Computed values

Q: What does r2SCAN+SOC give for conduction electrons in orthorhombic potassium trichlorocuprate(I) (space group Pnma, #62)?
A: The Seebeck coefficient S at T = 900 K and doping concentration 1e+18 cm⁻³ is -538 μV/K, the Seebeck coefficient S at T = 900 K and doping concentration 1e+19 cm⁻³ is -341 μV/K and the Seebeck coefficient S at T = 900 K and doping concentration 1e+20 cm⁻³ is -158 μV/K.

Task: estimate the r2SCAN meta-GGA result for orthorhombic potassium cuprate(III) (space group Cmcm, #63).
Answer: E_hull 0.0 meV/atom, atomization energy per atom 3.77 eV per atom and calculated density 3.24 g/cm³